Computed values

Formula, Symmetry, System, Method, Remark, Formation energy from the elements [eV atom⁻¹], experiment
ilmenite ZnSnO3, -, -, PBE+D3, -, -1.57, -
CuInSnO4, Imma, -, PBEsol, -, -1.26, -
corundum-type Ti2O3, R-3c, -, PBEsol, doubtful: it includes the strain energy of another functional's geometry, -3.03, "formation enthalpy = -1537 kJ/mol, or -3.186 eV/atom (298 K)"
LiFeP, P4/nmm, -, SCAN, doubtful: it includes the strain energy of another functional's geometry, -0.56, -
Ta2O5, Cmmm, -, LDA, -, -3.19, "Ta2O5 (β, orthorhombic): formation enthalpy = -2047.3 kJ/mol"
Ge3Si, P3m1, -, PBE, doubtful: it includes the strain energy of another functional's geometry, 0.05, -
Zn5SSe4, I-4m2, -, PBEsol, -, -0.69, -
Ta3NbAs4O20, Pm, -, PBE, -, -2.02, -
Ge3Si3N8, Pm, -, PBEsol+D3, -, -0.83, -
Ni2GeSi, P21/m, -, WC, doubtful: it includes the strain energy of another functional's geometry, -0.42, -
KTl2Bi3S6, C2/m, -, r2SCAN, -, -0.66, -
Hf2ZrVN4, Cmmm, -, PBEsol, -, -1.67, -
Sn3PbSSe2Te, Pmmm, -, PBEsol, -, -0.42, -
InS, P-6m2, -, LDA, doubtful: it includes the strain energy of another functional's geometry, -0.63, InS (Pnnm): formation enthalpy = -33 kcal/mol (298 K)
BaSrSn2O4, P2_1, -, LDA, doubtful: it includes the strain energy of another functional's geometry, -2.29, -
PbSb2O6, P-31m, -, PBEsol, doubtful: it includes the strain energy of another functional's geometry, -1.52, -
Pb5Sb, R32, -, SevenNet-l3i5 (machine-learned potential), -, 0.04, -
ZrSnGeSiO8, Imm2, -, PBE, doubtful: it includes the strain energy of another functional's geometry, -2.14, -
SnSi2Ge3, Pmn2_1, -, PBE, -, 0.05, -
NbWTe3S, -, sheet, PBE, doubtful: it includes the strain energy of another functional's geometry, -0.38, -
ZnSnBr6, R3, -, LDA, doubtful: it includes the strain energy of another functional's geometry, -1.02, -
SnBiSbTe4, C2/m, "sheet, 1 layer", PET-MAD-S 1.6 (machine-learned potential), doubtful: it includes the strain energy of another functional's geometry, -0.22, -
In2GaAs3, P3m1, -, PBE, -, -0.26, -
ZrTiN2Cl2, P2/m, "atomically thin sheet, layer count 1", PBE+D3(BJ), -, -1.73, -
Na4Pd3AuPb4, C222, -, PET-OMat-S (machine-learned potential), -, -0.28, -
W4SeS7, R3m, -, PET-MAD-S 1.6+D3(BJ) (machine-learned potential), -, -0.97, -
Pt4GeSi3, Pm, -, RPBE, doubtful: it includes the strain energy of another functional's geometry, -0.54, -
CdZnSnO4, Imma, -, SevenNet-l3i5 (machine-learned potential), -, -1.29, -
In6P4SbAs, C2, -, PET-MAD-S 1.6 (machine-learned potential), -, -0.33, -
TaNb3O8, C2/m, -, PBE, -, -2.57, -
Bi2AlRuO6, R-3, -, SevenNet-l3i5 (machine-learned potential), -, -1.48, -
AlBN2, Pmn2_1, -, LDA, -, -1.42, -